- Sr4Cu3NiGe2Si2 (Fmm2): r²SCAN volume 22 Å³ per atom
- KYRuH6 (F-43m), neutral Y-on-Ru antisite defect (Y_{Ru}), 72-atom cell, from the pure elements: r²SCAN formation energy 2.5 eV
- Tl2O2ClBr (Pmm2), sheet, 3 layers: HSE06+D3 (remark: doubtful) ionization potential 8.3 eV
- TiWAl6 (C2/m), neutral Ti-on-Al antisite defect (Ti_{Al}) (next to 8 Al, 1 Ti and 3 W), 24-atom cell, from the pure elements: LAK (remark: doubtful: it includes the strain energy of another functional's geometry) formation energy 0.9 eV
- (110) TaPd2Cu surface (P4/mmm), 8.0 Å film: GGA-PBEsol surface energy 2.2 J/m²
- RbKNaCuF6 (F-43m): GGA-PBEsol volume 14 Å³ per atom
- Cd3Zn2Se2Te3 (Imm2): optB88-vdW hole mass (harmonic mean over directions) 0.149 m_e
- (100) TlFeSe2 surface (C2/m), 10.3 Å film: GGA-PBEsol (remark: not the ground state; doubtful) work function 4.0 eV
- Ca4AlSn3 (C2/c), Sc dopant on a Ca site (Sc_{Ca}), 1 in 16: GGA-PBEsol density of states within about 0.4 eV of the Fermi level 0.360 states/eV per atom
- (100) BaGa2Si2 surface (Cmcm), 8.5 Å film: LDA density of states within about 0.2 eV of the Fermi level 0.279 states/eV per atom
- ZnIn2Se2S2 (Cmm2): LDA formation energy -0.6 eV per atom
- Co3Al (P-6m2): r²SCAN net magnetic moment 1.2 μB per atom
- TaW3S7Te (P1): optB88-vdW (remark: doubtful) density of states within about 0.4 eV of the Fermi level 0.290 states/eV per atom
- FeSn, thin (10-11)-oriented layer, about 8 Å thick, with Ge for the outermost Sn: r²SCAN density of states within about 0.2 eV of the Fermi level 0.456 states/eV per atom, spin polarisation near the Fermi level -20.47 %, largest spin moment on one atom 2.829 μB
- Ca4Al6O13 (I-43m), As dopant on an Al site (As_{Al}), 16.7% As: HSE mean distance from the doped site to its 4 nearest neighbours 2.049 Å, change in volume per atom -2.116 %
- YSc5InN7 (Cm): HSE calculated widest gap near the Fermi level 1.585 eV, calculated gap between filled and empty levels 1.585 eV
- AlIn3B4Sb6As2 (Cm): r2SCAN+rVV10 density of states within about 0.4 eV of the Fermi level 0.121 states/eV per atom, energy of mixing from In2B2Sb3As and Al2B2Sb3As in the P3m1 structure 6.029 meV/atom
- (10-10) TiNi2Si6 surface (P-3m1), 6.4 Å film: GGA-PBEsol surface energy 1.7 J/m²
- Cu2InAlTe4 (I-42m): HSE calculated band gap 1.2 eV
- Y4PdZn2Al (R-3m): GGA-PBEsol elastic constant C33 142.4 GPa, elastic constant C44 33.11 GPa, Poisson's ratio (Hill average) 0.299, longitudinal speed of sound in a polycrystal 4.514 km/s, transverse speed of sound in a polycrystal 2.419 km/s, elastic Debye temperature 288.1 K
- LaScV2O8 (I-4m2): r²SCAN calculated band gap 3.1 eV
- Ni2BiSbAsP (P21): PBEsol+DMFT largest lasting moment of a d shell in the paramagnet 0.037 μB, largest instantaneous moment of a d shell 1.018 μB, mass enhancement of the quasiparticles 1.101
- MgLa9Sn2 (P4/mmm), neutral Mg-on-La antisite (site 2 of 4), 24-atom cell, from the pure elements: PET-OMat-S (machine-learned potential) formation energy 0.4 eV
- NbMoSe3Te (Pmn21), two-dimensional crystal, 2 layers: rVV10 density of states within about 0.2 eV of the Fermi level 0.885 states/eV per atom
- (10-10) WTiC2 surface (P31m), 14.8 Å film: HISS work function 5.1 eV
- Ga8N7P (Cm), neutral Ga vacancy (V_{Ga}) (site 4 of 6), 32-atom cell, from the pure elements: HSE (remark: doubtful: it includes the strain energy of another functional's geometry) formation energy 3.6 eV
- ZrPt6Sn (P4/mmm), W dopant on a Zr site (W_{Zr}), 1 in 4: r²SCAN density of states within about 0.4 eV of the Fermi level 0.421 states/eV per atom
- Sc2Ga3AlN6 (Cmmm), (010) surface, 12.8 Å film: GGA-PBEsol calculated band gap 0.4 eV
- PdCuZnAl (P4mm): r²SCAN density of states within about 0.4 eV of the Fermi level 0.259 states/eV per atom
- BaWO4 (C2/c), P dopant on an O site (P_{O}), 1 in 16: HSE calculated widest gap near the Fermi level 1.854 eV, calculated gap between filled and empty levels 1.433 eV, net spin moment of the cell 1 μB, largest spin moment on one atom 0.412 μB
- TaZnAl2 (P4/mmm), Sn dopant on a Ta site (Sn_{Ta}), 1 in 8: r²SCAN density of states within about 0.4 eV of the Fermi level 0.366 states/eV per atom
- (11-20) Y3Se2 surface (R-3c), 13.7 Å film: GGA-PBEsol density of states within about 0.2 eV of the Fermi level 0.848 states/eV per atom